DFT results

We ran r2SCAN+rVV10 on a free-standing (110) film of 8 cation layers cut from polar orthorhombic (Pca21) HfO2 (polar axis c, at +1.5% biaxial strain, bare) (remark: not checked against measurements; the k-mesh can miss a band edge) and found that its mean ionization potential (IP) of the top and bottom surfaces is 6.00 eV, its χ (mean of both faces) is 1.65 eV and its calculated band gap E<sub>g</sub> (counting any surface states) is 4.35 eV.
We ran HSE06 on r2SCAN+rVV10 geometries on a Pca2_1 Hf<sub>0.5</sub>Zr<sub>0.5</sub>O<sub>2</sub> (100) slab in vacuum (6 cation layers) (P ∥ c, alternating Hf/Zr planes, 1 HF(ads)/26 Å² on each face) (remark: this method missed its lab check; sensitive to the arrangement of H; the k-mesh can miss a band edge) and found that its ionization energy (IE) from the bulk VBM at the face with positive polarization charge is 8.68 eV and its IE from the bulk valence band edge (P⁻ face) is 8.90 eV.
We ran HSE06 on r2SCAN+rVV10 geometries on a free-standing (001) film of 6 cation layers cut from tetragonal (P42/nmc) ZrO2 (indexed on a 3.6 × 3.6 × 5.2 Å cell, at -1.5% biaxial strain, bare) (remark: this method missed its lab check; the k-mesh can miss a band edge) and found that its average bulk-referenced IP of the two surfaces is 8.88 eV.
We ran one-shot HSE06 on r2SCAN+rVV10 orbitals and geometries on a free-standing (101) slab of tetragonal (P42/nmc) HfO<sub>2</sub> with 6 cation layers (indexed on a 3.6 × 3.6 × 5.2 Å cell, bare, doped with 1 Ce for Hf per 45 Å² cell, dopants in the middle layers) (remark: not checked against measurements; the k-mesh can miss a band edge) and found that its mean ionization potential (IP) of the top and bottom surfaces is 7.89 eV, its χ (mean of both faces) is 3.42 eV and its calculated band gap E<sub>g</sub> (counting any surface states) is 4.48 eV.